Calculated properties

Compound, System, Functional, Remark, Result
"silanol-terminated SiO₂ (α-cristobalite, (101) face) with 4.9 single ≡Si–OH sites per nm²", "surface O atom (bonded to H and Si, and to Mo of the adsorbate; donating an H bond to O; 0.3 Å below the adsorbate-free surface's top heavy atom) beside the adsorbed product of the step Mo(CO)6 → Mo(CO)5* + CO, adsorbate coverage of 0.61 per nm²", r2SCAN+rVV10, the product may have lower forms, bond length d(O-H) 0.98 Å; bond length d(O-Si) 1.65 Å; oxygen–molybdenum bond distance to the adsorbate 2.33 Å; H···A contact length of the donated hydrogen bond (A = O) 2.07 Å
Ir(111)-(2×2) with 0.25 ML of O in fcc sites, "surface O atom (bonded to H, and to Si of the adsorbate; 1.8 Å above the adsorbate-free surface's top heavy atom) beside reacted SiH3Cl (split into ClSi (on Ir and O), 2 × H (on Ir) and OH (with O from the slab, with no bond to the surface)), adsorbate coverage of 0.98 per nm²", r2SCAN+rVV10, other products may be lower, bond length d(O-H) 0.97 Å; oxygen–silicon bond distance to the adsorbate 1.63 Å
H-terminated Si₀.₅Ge₀.₅(100)-(2×1) (one H per dimer atom), "O atom (in C5H9O2; bonded to H and C; donating an H bond to O) of reacted acetylacetone (enol) (turned into C5H9O2 (with H from the slab, on Si)), adsorbate coverage of 0.82 per nm²", r2SCAN+rVV10, one random arrangement of the alloy; other products may be lower, bond length d(O-H) 0.97 Å; bond length d(O-C) 1.36 Å; H···A contact length of the donated hydrogen bond (A = O) 1.83 Å; height h above the top non-H atom of the adsorbate-free slab 3.4 Å
Si-terminated bare CoSi₂(111) surface (outermost trilayer Si-Co-Si), "O atom (bonded to H, and to Si and Co of the surface) of intact adsorbed OH, adsorbate coverage of 0.91 per nm²", r2SCAN+rVV10, -, bond length d(O-H) 0.97 Å; interatomic distance of the O-Si bond (adsorbate to substrate) 1.71 Å; interatomic distance of the O-Co bond (adsorbate to substrate) 2.13 Å; height h above the top non-H atom of the adsorbate-free slab 1.3 Å
(0001)-oriented α-Al₂O₃ with its surface hydroxylated to 15.3 bridging OH per nm², "surface O atom (bonded to H and 2 Al, and to S of the adsorbate; donating 2 H bonds to O; level with the adsorbate-free surface's top heavy atom) beside adsorbed atomic S, adsorbate coverage of 0.73 per nm²", r2SCAN+rVV10, -, bond length d(O-H) 1.00 Å; min. O-Al bond distance 1.92 Å; longest O–Al bond length 2.14 Å; oxygen–sulfur bond distance to the adsorbate 1.79 Å; closest H···O contact among donated hydrogen bonds 1.89 Å
clean (1̄11) face of ZrO₂ in the monoclinic phase, "O atom (bonded to H and C, and to Zr of the surface; donating an H bond to O) of intact adsorbed acetylacetone (enol), adsorbate coverage of 0.75 per nm²", r2SCAN+rVV10, "at best metastable, as a reacted form is lower", bond length d(O-H) 0.98 Å; bond length d(O-C) 1.47 Å; interatomic distance of the O-Zr bond (adsorbate to substrate) 2.42 Å; H···A contact length of the donated hydrogen bond (A = O) 2.09 Å; height h above the top non-H atom of the adsorbate-free slab 1.4 Å
4H-SiC(0001) slab with one H atom bonded to each top-layer Si atom, "O atom (in H3O4Ru; bonded to H and Ru, and to Si of the surface; O-Ru 2.14 Å, O-surface Si 1.76 Å; one of 2 alike) of reacted RuO4 (split into ORu (on C and Si) and 3 × OH (with H from the slab, on Si)), adsorbate coverage of 1.02 per nm²", r2SCAN+rVV10, other products may be lower, bond length d(O-H) 0.98 Å; height h above the top non-H atom of the adsorbate-free slab 1.7 Å
amorphous HfO₂ with a surface OH density of 6.7 nm⁻², "O atom (bonded to H and C; donating an H bond to O) of intact adsorbed acetic acid, adsorbate coverage of 0.84 per nm²", r2SCAN+rVV10, "one small patch, and a learned potential made the glass", bond length d(O-H) 1.04 Å; bond length d(O-C) 1.30 Å; H···A contact length of the donated hydrogen bond (A = O) 1.51 Å; height h above the top non-H atom of the adsorbate-free slab -1.1 Å
bare Mo(110), "O atom (bonded to H and C, and to Mo of the surface) of intact adsorbed CF3COOH, coverage 0.89 per nm²", r2SCAN+rVV10, -, bond length d(O-H) 0.97 Å; bond length d(O-C) 1.46 Å; interatomic distance of the O-Mo bond (adsorbate to substrate) 2.24 Å; height h above the top non-H atom of the adsorbate-free slab 2.2 Å
"hydroxylated MgO(111), with 13.1 bridging OH per nm²", "surface O atom (bonded to H and 3 Mg, and to Mg of the adsorbate; 0.1 Å above the adsorbate-free surface's top heavy atom; one of 2 alike) beside the adsorbed product of the step O-H* + MgCp2 → O-Mg(C5H5)* + CpH, coverage 1.09 per nm²", r2SCAN+rVV10, the product may have lower forms, bond length d(O-H) 0.96 Å; min. O-Mg bond distance 2.08 Å; longest O–Mg bond length 2.17 Å; oxygen–magnesium bond distance to the adsorbate 2.09 Å
"Si(100)-(2×1), with one Cl on each dimer atom", "O atom (in C2HF3O2; bonded to H and C) of reacted CF3COOH (inserted into a surface Si-Si bond), coverage 0.85 per nm²", r2SCAN+rVV10, other products may be lower, bond length d(O-H) 0.97 Å; bond length d(O-C) 1.39 Å; height h above the top non-H atom of the adsorbate-free slab -0.4 Å
amorphous InGaZnO₄ with a surface OH density of 6.9 nm⁻², "surface O atom (bonded to H, Zn and Ga; 0.5 Å below the adsorbate-free surface's top heavy atom) beside reacted hexafluoroacetylacetone (enol) (split into C5HF6O2 (on Ga) and H (on O)), adsorbate coverage of 0.86 per nm²", r2SCAN+rVV10, "one small patch, and a learned potential made the glass; the surface is metastable, as it has a lower form; other products may be lower", bond length d(O-H) 0.96 Å; bond length d(O-Zn) 1.91 Å; bond length d(O-Ga) 1.96 Å
"(0001) face of wurtzite-structure ZnO after hydroxylation, carrying 5.6 OH bridges per nm²", "surface O atom (bonded to H and 2 Zn; donating an H bond to O; 0.2 Å above the adsorbate-free surface's top heavy atom; one of 2 alike) beside the adsorbed product of the step O-ZnEt* + H2O → O-Zn(OH)* + C2H6 (earlier: ZnEt2 binds at O-H and loses Et as C2H6), adsorbate coverage of 0.92 per nm²", r2SCAN+rVV10, the slab has an unscreened polarization field; the product may have lower forms, bond length d(O-H) 0.97 Å; min. O-Zn bond distance 2.02 Å; longest O–Zn bond length 2.05 Å; H···A contact length of the donated hydrogen bond (A = O) 2.17 Å
"La₂O₃(0001) (hexagonal phase, clean surface)", "surface O atom (bonded to H and 3 La; donating an H bond to O; 0.4 Å above the adsorbate-free surface's top heavy atom) beside reacted MeOH (split into CH3O (on La) and H (on La and O)), adsorbate coverage of 0.83 per nm²", r2SCAN+rVV10, other products may be lower, bond length d(O-H) 0.98 Å; min. O-La bond distance 2.36 Å; longest O–La bond length 2.63 Å; H···A contact length of the donated hydrogen bond (A = O) 1.76 Å
Ru(0001) slab with an ordered (2×2) overlayer of O adatoms in threefold hcp positions (¼ monolayer), "O atom (bonded to 2 H, and to Ru of the surface) of intact adsorbed H2O, adsorbate coverage of 0.99 per nm²", r2SCAN+rVV10, -, bond length d(O-H) 0.97 Å; interatomic distance of the O-Ru bond (adsorbate to substrate) 2.24 Å; height h above the top non-H atom of the adsorbate-free slab 1.0 Å
amorphous Ta2O5 with 4.7 OH per nm², surface O atom (bonded to H and Ta; donating an H bond to O; 1.2 Å below the surface's top heavy atom; one of 3 alike), r2SCAN+rVV10, "one small patch, and a learned potential made the glass; the surface is metastable, as it has a lower form", bond length d(O-H) 0.98 Å; bond length d(O-Ta) 1.90 Å; H···A contact length of the donated hydrogen bond (A = O) 1.95 Å